Computed values

Compound	Space group	Method	r2SCAN-BTE κl ∥ a at 300 K [W/m-K]	Lattice thermal conductivity along the b axis at 300 K (BTE, r2SCAN) [W/m-K]	Lattice thermal conductivity along the c axis at 300 K (BTE, r2SCAN) [W/m-K]	Phonon mean free path at which the normalized cumulative κL reaches 0.5 (BTE with r2SCAN, T = 300 K) [nm]	Isotopically pure average lattice thermal conductivity at 300 K (r2SCAN, BTE) [W/m-K]	4-phonon to total scattering rate ratio for heat-carrying modes (phonon BTE, r2SCAN, 300 K) [%]
Cu2InGaO4	P-3m1	r²SCAN	9.98	9.98	21.87	74.9	14.19	9.1
tetragonal Li2CdTiO4	I-42m, No. 121	r²SCAN	8.07	8.07	6.00	44.3	7.53	9.5
orthorhombic Cs2CdTe2	Ibam, No. 72	r²SCAN	0.44	0.36	0.80	13.3	0.54	13.1
orthorhombic La3AlO6	Cmc2_1, No. 36	r²SCAN	2.85	2.26	4.16	37.2	3.09	7.4